Calculated properties

Formula & Symmetry & Case & Theory & E(ε) − E(0) [meV/atom] & σ$_{uniaxial}$ (tensile > 0) [GPa] \\
\hline
Cd$_2$LaNaP$_4$Zn$_2$ & Pm, monoclinic & +1% uniaxial strain along [010] & CHGNet 0.3.0 (machine-learned potential) & 0.298 & 0.482 \\